Computed values

* rearranged form of bare monoclinic HfO2(001), then modified (added HCl: 0.9 per nm²), recoil ejection of Hf from the surface, kick along the outward normal to the Hf atom, which has 5 Hf-O and 1 Hf-Cl bonds to the surface and lies 1.97 Å below the highest atom, 1.06 nm² cell at 0 K: r²SCAN molecular dynamics (remark: not checked against measurements) estimated outward translational kinetic energy of emitted HfClO2 far from the surface, given a recoil of 20.54 eV 3.69 eV, estimated outward translational kinetic energy of emitted HfO2 far from the surface, given a recoil of 34.24 eV 18.26 eV